Calculated properties

Calculations on a (110) slab of tetragonal Al4Ni3Pt (P4/mmm) (4.1 Å thick film) with r2SCAN+rVV10 yield a vacuum work function of 4.95 eV. With HSE06@PBE, we obtain for the point defect N_O (site 3 of 5) in monoclinic Li2H2SeO5 (P21) (x_N = 5%) (remark: doubtful) a calculated widest gap in the density of states around E_F of 2.992 eV. With DFT (r2SCAN), we obtain for a (11-20) slab of rhombohedral Cd5STe4 (R3m) (6.9 Å thick film) a VBM depth below vacuum of 5.64 eV. With DFT-PBEsol, we obtain for a neutral Ge-on-Ti antisite in TiGeO4 (Cmmm) (24-atom cell, from the pure elements) a formation energy of 4.39 eV. Calculations on orthorhombic Ti2ZrHfN2 (Cmmm) with PET-OMat-S (machine-learned potential) (remark: without LO-TO splitting) yield a highest optical phonon frequency at Γ of 565 cm⁻¹. Calculations on the point defect V_Pb⁰ (site 4 of 5) in triclinic SnPb5S4Se2 (P1) (36 atoms per supercell, pure elements as reference) with optB86b-vdW (remark: doubtful: it includes the strain energy of another functional's geometry) yield a formation energy of 1.72 eV. Calculations on the point defect V_P⁰ in a sheet of WCu2P2Cl2 (calculated in a cell of 28 atoms) with DFT-PBE (remark: doubtful) yield an EA of 3.98 eV. Experimentally, the (110) surface of InP (F-43m) has a surface energy of 0.86 J/m² (single crystal, (110) face, indentation bend fracture). Calculations on the (110) surface of zinc-blende InP (F-43m) (12.5 Å film) with DFT (r2SCAN) (remark: doubtful: it includes the strain energy of another functional's geometry) yield an E_surf of 0.72 J/m².